{"compound": "amorphous gallium zinc oxide (1:1 Ga:Zn) with one O replaced by F", "system": "per-site values, averaged", "method": "HSE06 (relaxed in HSE06) + transition-state theory with r2SCAN prefactors", "remark": "a learned potential made the glass; not checked against measurements; a lower hop is often missed; one hop doesn't show how mobile it is", "log10 of the lowest-barrier hop rate per second, charge +1, F moving to another site, at 100 °C": -7.9, "log10 of the lowest-barrier hop rate per second, charge +1, F moving to another site, at 250 °C": -1.9, "log10 of the lowest-barrier hop rate per second, charge +1, F moving to another site, at 400 °C": 1.5}
{"compound": "amorphous InGaZnO4 containing an F_i defect", "system": "per-site values, averaged", "method": "DD-PBE0 + transition-state theory with r2SCAN prefactors", "remark": "a learned potential made the glass; not checked against measurements; a lower hop is often missed; one hop doesn't show how mobile it is", "log10 of the lowest-barrier hop rate per second, charge -1, F moving to another site, at 100 °C": -2.0, "log10 of the lowest-barrier hop rate per second, charge -1, F moving to another site, at 250 °C": 2.2, "log10 of the lowest-barrier hop rate per second, charge -1, F moving to another site, at 400 °C": 4.6}
{"compound": "amorphous gallium zinc oxide (Ga:Zn = 1:2 in atomic ratio) with interstitial fluorine", "system": "per-site values, averaged", "method": "HSE06 (relaxed in HSE06) + transition-state theory with r2SCAN prefactors", "remark": "a learned potential made the glass; not checked against measurements; a lower hop is often missed; one hop doesn't show how mobile it is", "log10 of the lowest-barrier hop rate per second, charge -1, F moving to another site, at 100 °C": 1.5, "log10 of the lowest-barrier hop rate per second, charge -1, F moving to another site, at 250 °C": 4.8, "log10 of the lowest-barrier hop rate per second, charge -1, F moving to another site, at 400 °C": 6.7}
{"compound": "H in an interstitial position in amorphous In-Ga-Sn-Zn oxide (In:Ga:Sn:Zn = 2:1:1:2)", "system": "per-site values, averaged", "method": "HISS + transition-state theory with r2SCAN prefactors", "remark": "a learned potential made the glass; not checked against measurements", "log10 proton hopping rate [s⁻¹], lowest-E_a jump to a neighboring O, charge +1, 100 °C": 3.3, "log10 proton hopping rate [s⁻¹], lowest-E_a jump to a neighboring O, charge +1, 250 °C": 6.1, "log10 proton hopping rate [s⁻¹], lowest-E_a jump to a neighboring O, charge +1, 400 °C": 7.7}